Simulation summary

- ZrSnSSe₃ (space group #156), -2.4% equibiaxial strain in (0001): rev-vdW-DF2 energy relative to the unstrained structure 12.78 meV/atom, average in-plane stress (tensile positive) -3.485 GPa
- W₅Ta (space group #65): PBE heat of formation -0.04 eV atom⁻¹